Calculated properties

formula  symmetry  system  theory  remark  computed widest DOS gap near the Fermi level E_F [eV]  computed electronic gap between occupied and empty levels [eV]
Ba2 La1 O6 Ru1  P-1  Mg_La, 1 out of 4  r2SCAN meta-GGA  not the ground state; doubtful  0.532  0.000